Cu4Br3Cl in P-43m
functional: PBE+SOC
conduction-band effective mass: 0.15 mₑ

Cu3Si in I4/mmm
functional: GGA-PBEsol
mean atomic volume: 11.5 Å³ per atom

trigonal PbAl2HfO6 in No. 164, (11-20) surface, 5.2 Å slab
functional: GGA-PBE
remark: doubtful
theoretical direct band gap: 2.030 eV

orthorhombic Mn4Se3Te in No. 38, ultrathin sheet, thickness of 2 layers
functional: PBE+D3(BJ)
average nearest-neighbor distance: 2.391 Å
thickness d from the bottommost to the topmost atom: 9.271 Å
average spacing between adjacent layers: 5.895 Å

rock-salt CsF, (110) surface, 4.3 Å slab
functional: PBE+D3
remark: doubtful
theoretical direct band gap: 5.196 eV

B1 ZrN, (001) surface, 6.9 Å slab
functional: GGA-PBE
density of states within about 0.2 eV of the Fermi energy: 0.328 states/eV per atom

monoclinic In2Ga2P3Bi in No. 8
functional: GGA-PBEsol
mean atomic volume: 25.2 Å³ per atom

B2 NiAl in Pm-3m, Ga substituting for Al, 1 in 16
functional: GGA-PBEsol
substitution energy: 0.51 eV

orthorhombic W2C in No. 60, B_C defect, 1 in every 8 substituted
functional: GGA-PBEsol
density of states within about 0.4 eV of the Fermi energy: 0.457 states/eV per atom

SnSi5C6 in P3m1, P substituting for C (site 2 of 6), 1 in 24
functional: GGA-PBEsol
remark: doubtful
total spin magnetic moment of the cell: 0.250 μB
maximum site-projected spin moment: 0.007 μB

orthorhombic HfW in No. 65, (100) surface, 8.3 Å slab
functional: r²SCAN
density of states within about 0.2 eV of the Fermi energy: 1.124 states/eV per atom

cubic Cd4SO3 in No. 221
functional: RPBE
mean atomic volume: 16.1 Å³ per atom

monoclinic SrTeO3 in No. 11
functional: GGA-PBEsol
hole effective mass (harmonic mean over directions): 0.501 mₑ
Voigt–Reuss–Hill shear modulus: 22.46 GPa
VRH Young's modulus: 59.46 GPa
max. Γ phonon freq. (computed cell): 731.6 1/cm
Hill-averaged Poisson ratio: 0.323
longitudinal wave velocity of the polycrystalline aggregate: 3.990 km/s

trigonal InAlAs2 in No. 156, (11-20) surface, 6.2 Å slab
functional: r²SCAN
specific surface energy: 0.64 J m⁻²

trigonal InGaPSb in No. 156, neutral Va_P defect, 36 atoms per supercell
functional: GGA-PBE
mean outward displacement of first-shell atoms from the defect site: -0.519 Å
largest displacement magnitude among host-lattice atoms: 2.425 Å

β-AlGaO3 in No. 12, Zn_Al defect, 25% Zn substitution
functional: HSEsol
remark: doubtful: the k-mesh, or the interpolation on it, may be too coarse
theoretical HOMO-LUMO gap: 0.000 eV